Crystal	Space group	Case	Functional	Remark	Cr–As bond-stretching force constant (4 nearest As neighbours) [eV/Å²]
zinc-blende InAs	F-43m	Cr on In's site, charge +1, 2 unpaired electrons	DFT-PBEsol	the host's gap nearly or wholly closes in this functional; sensitive to a small gap between the defect's levels	5.9